Simulation summary

PBEsol on HSE06 geometries predicts that silicon replacing nitrogen in wurtzite aluminum nitride (charge 0, spin 1/2, about C1 symmetry, nucleus: Al with 3 N at 1.88 to 1.89 Å and 1 Si at 2.25 Å, 2.25 Å from the atom with the most spin) (remark: the isotropic part lacks core polarization) has a ²⁷Al Fermi contact coupling A_iso of -12.0 MHz and an axial part b of the aluminum-27 hyperfine interaction (A∥ = A_iso + 2b) of 0.35 MHz.